Computed values

harmonic transition-state theory on RPBE//rev-vdW-DF2 run on dissociation of adsorbed N₂H₄ into adsorbed NH₂NH and H on Cl-precovered Mo(110) (8.9 Cl atoms per nm²), surface cell area 1.12 nm² (remark: the layer rearranges into a higher form than its reference, and a lower one may exist; the barrier may be too high, as the path starts above the reactants' lowest state) finished: 300 °C reverse rate constant per site at unit coverages, log10(k/s⁻¹) = 1.2
harmonic transition-state theory on RPBE//rev-vdW-DF2 run on the reaction CCHCHCHC(C)CHC* → CCHC(C)CHCHCC* + H* on Ru(0001) precovered with 3.9 O per nm², 1.02 nm² cell (remark: the layer rearranges into a higher form than its reference, and a lower one may exist) finished: 300 °C reverse rate constant per site at unit coverages, log10(k/s⁻¹) = 6.9